Simulation summary

Task: estimate the PBE result for In$_3$PAsSb [P3m1].
Answer: K$_0$ 46 GPa

Task: estimate the PBE result for Sr$_2$TiGeO$_6$ [Fm$\bar{3}$m] (remark: doubtful).
Answer: orientationally averaged effective hole mass (harmonic average) 1.119 m_e

Task: estimate the PBEsol result for LaFeSi [P4/nmm] (uniaxially strained by -1.5% along [001]).
Answer: average DOS within approximately ±0.2 eV of the Fermi level 0.872 states/eV per atom, E$_{strained}$ − E$_{unstrained}$ 0.840 meV atom⁻¹ and uniaxial stress (tension positive) -0.964 GPa

Task: estimate the HSE06@PBE result for Ba$_3$SrO$_2$I$_4$ [Cm] (uniaxially strained by -1.2% along [010]).
Answer: calculated smallest direct gap 4.466 eV

Q: What does LDA+U give for copper gallium oxide (CuGaO$_2$) [P3m1] (with the lattice vectors of CuAlO$_2$)?
A: The mean Fermi velocity ⟨v$_F$⟩ is 1.200 10⁵ m/s.

Task: estimate the PBE result for cesium manganese chloride (CsMnCl$_3$) [R$\bar{3}$m] (remark: not the ground state).
Answer: largest on-site spin moment 4.824 μ_B

Q: What does r2SCAN give for Cu [Fm-3m] (+2% biaxial strain in the (001) plane, other dimensions held)?
A: The average DOS within approximately ±0.2 eV of the Fermi level is 0.285 states/eV per atom and the mean Fermi velocity ⟨v$_F$⟩ is 11.46 10⁵ m/s.

Task: estimate the PBEsol result for RuPt [P4/mmm] (under biaxial strain of -0.8% in the (001) plane).
Answer: cell volume per atom 14.0 Å³ per atom